{"formula": "B2 RuZr", "sg": "Pm-3m", "case": "neutral Ru vacancy (V_Ru), 32-atom cell, Zr-rich", "xc": "GGA-PBE", "formation energy [eV]": 0.64}
{"formula": "rhombohedral Zn3CdMg2O6", "sg": "R3", "xc": "r²SCAN", "elastic Debye temperature [K]": 404.2}
{"formula": "rhombohedral ordered In0.5Ga0.5AlO3", "sg": "R3", "case": "Zn substitutional on Al (Zn_Al) (site 2 of 2), 1 in 8", "xc": "MACE-MPA-0+D3(BJ) (machine-learned potential)", "substitution energy [eV]": 5.05}
{"formula": "HfTiTa2Si8", "sg": "Pm", "case": "neutral Ta vacancy (site 1 of 2), 24-atom cell", "xc": "r²SCAN", "mean outward shift of the defect site's first shell of neighbours [Å]": -0.094, "largest shift of a host atom [Å]": 0.133}
{"formula": "InBP2", "sg": "R3m", "case": "(11-20) surface, 5.5 Å film", "xc": "rev-vdW-DF2", "remark": "doubtful: it includes the strain energy of another functional's geometry", "surface energy [J/m2]": 0.29}
{"formula": "trigonal AlMoGe", "sg": "P3212", "xc": "GGA-PBE", "volume [Å³/atom]": 15.3}
{"formula": "rhombohedral Al2CS", "sg": "R3m", "xc": "r²SCAN", "formation energy [eV/atom]": -0.62}
{"formula": "monoclinic ordered HgSe0.2Te0.8", "sg": "Cm", "xc": "GGA-PBEsol", "shortest distance between two atoms [Å]": 2.659}
{"formula": "monoclinic Ge3F8", "sg": "P21/c", "case": "P substitutional on Ge (P_Ge) (6-fold site), 8.33% P", "xc": "LDA", "calculated widest gap near the Fermi level [eV]": 2.177, "calculated gap between filled and empty levels [eV]": 0.000}
{"formula": "orthorhombic ordered Sn0.5Si0.5O2", "sg": "Cmmm", "case": "(010) surface plane, 6.5 Å film", "xc": "GGA-PBE", "electron affinity [eV]": 5.93}
{"formula": "trigonal Bi2YLi3", "sg": "P-3m1", "case": "neutral Y vacancy (V_Y), 36-atom cell", "xc": "GGA-PBE", "remark": "doubtful", "density of states within about 0.4 eV of the Fermi level [states/eV per atom]": 0.257}
{"formula": "OsO2", "sg": "P42/mnm", "xc": "GGA-PBEsol", "resistivity times mean free path, ρλ (along c) [10⁻¹⁶ Ω m²]": 15.90}